First-principles data

Compound; Space group; System; Functional; Result
Zn7S5SeTe; R3m; -; LDA; density of states within about 0.4 eV of the Fermi level 0.138 states/eV per atom
Hf2Zr2S5Te3; Pm; -3.6% uniaxial strain along [001], other dimensions held; rev-vdW-DF2; "density of states within about 0.4 eV of the Fermi level 0.205 states/eV per atom; energy relative to the unstrained cell 12.09 meV/atom; uniaxial stress, positive in tension -4.158 GPa"
Ta₂MoSi₂C₅; P3m1; P3m1 atomic arrangement with 0% mixed pairs; PBEsol; "density of states within about 0.4 eV of the Fermi level 0.367 states/eV per atom; energy relative to the P3m1 order with 43% unlike pairs -93.24 meV/atom"
Sc₂In₂Al₃As₇; Cm; -; PBEsol; density of states within about 0.4 eV of the Fermi level 0.335 states/eV per atom